Calculated properties

## monoclinic (P21/c) ZrO2 with Mg on 6.25% of the cation sites and compensating vacancies on 3.12% of the O sites, stress-free, one quasi-random Zr30Mg2O62 cell
r²SCAN+rVV10 results
mean Bader charge of Mg: 1.77 e
mean Bader charge of Zr: 2.68 e
mean Bader charge of O: -1.35 e

## wurtzite ZnO with 66.7% Mg on the cation sublattice, (0001)-oriented film at +2% biaxial strain, single Mg32Zn16O48 special quasirandom structure
r²SCAN+rVV10 results
mean Bader charge of Mg: 1.73 e
mean Bader charge of Zn: 1.27 e
mean Bader charge of O: -1.58 e